Computed values

1. intermetallic MgTiAuLi (F4̄3m, cubic): GGA-PBEsol hole mass (harmonic mean over directions) 1.622 m_e, shear modulus (Hill average) 60.91 GPa, Young's modulus (Hill average) 150.0 GPa, elastic constant C11 139.6 GPa, elastic constant C12 69.96 GPa